{"compound": "MgInF₅", "space_group": "Immm", "method": "DFT-PBEsol", "density [g/cm³]": 4.037, "lattice constant a [Å]": 3.680, "lattice constant b [Å]": 6.550, "lattice constant c [Å]": 7.989}
{"compound": "lanthanum zirconate (La₂Zr₂O₇)", "space_group": "Fd-3m", "system": "biaxial ε∥ = +2.4%, (111) plane", "method": "DFT (r2SCAN)", "mean electron mass [electron masses]": 1.07}
{"compound": "WCoNi₆", "space_group": "Fmmm", "method": "hybrid DFT (HSE06)", "density of states within about 0.2 eV of the Fermi level [states/eV per atom]": 0.382, "spin polarisation near the Fermi level [%]": 4.00, "largest spin moment on one atom [μB]": 2.193}
{"compound": "NaSrSb", "space_group": "P6₃/mmc", "system": "+1% [1-100] uniaxial strain", "method": "DFT-PBEsol", "volume [Å³ per atom]": 30.9}
{"compound": "MgSn₃O₄", "space_group": "I4mm", "method": "rVV10", "mean electron mass [electron masses]": 0.37}
{"compound": "Zn₄S₃Te", "space_group": "Pm", "method": "CAM-B3LYP", "computed band gap [eV]": 4.57}
{"compound": "UNi₂P₂", "space_group": "I4/mmm", "system": "+2.25% [110] uniaxial strain", "method": "HISS", "computed band gap [eV]": 0.00}
{"compound": "Cs₄CrGeBr₁₂", "space_group": "R-3m", "system": "+1.5% [0001] uniaxial strain", "method": "N12", "density of states within about 0.4 eV of the Fermi level [states/eV per atom]": 0.856, "spin polarisation near the Fermi level [%]": 26.68, "largest spin moment on one atom [μB]": 2.259}
{"compound": "TiRu2MoN4", "space_group": "P-3m1", "system": "at 9 GPa", "method": "mBEEF", "computed band gap [eV]": 0.00}
{"compound": "Mg₂NiAl", "space_group": "P6₃/mmc", "system": "-1.5% [1-100] uniaxial strain", "method": "DFT (r2SCAN)", "mean transverse strain [%]": 0.479}
{"compound": "HfMnIrRh", "space_group": "F-43m", "method": "SOGGA11", "density of states within about 0.2 eV of the Fermi level [states/eV per atom]": 0.373, "mean Fermi velocity [10⁵ m/s]": 3.759, "spin polarisation near the Fermi level [%]": -37.47, "shear modulus (Hill average) [GPa]": 54.67, "Young's modulus (Hill average) [GPa]": 149.0, "elastic constant C11 [GPa]": 214.0}
{"compound": "Ga₂B₃N₅", "space_group": "Cm", "system": "biaxial ε∥ = -1.5%, (010) plane", "method": "PET-MAD-S 1.6 (machine-learned potential)", "energy relative to the unstrained cell [meV/atom]": 8.424, "mean in-plane stress, positive in tension [GPa]": -11.65}
{"compound": "Au5Al", "space_group": "Pmmn", "method": "HISS", "computed band gap [eV]": 0.00}
{"compound": "In₃Al₂P₃As₂", "space_group": "R3m", "system": "biaxial ε∥ = -3.6%, (0001) plane", "method": "DFT-PBEsol", "mean electron mass [electron masses]": 0.07}
{"compound": "NiBiNO", "space_group": "P4/nmm", "method": "r2SCAN+rVV10", "remark": "doubtful: it includes the strain energy of another functional's geometry", "energy of formation [eV per atom]": -0.26}
{"compound": "Ba₂Ag₂Zn₄GaPb", "space_group": "C2", "method": "DFT (r2SCAN)", "density of states within about 0.2 eV of the Fermi level [states/eV per atom]": 0.437}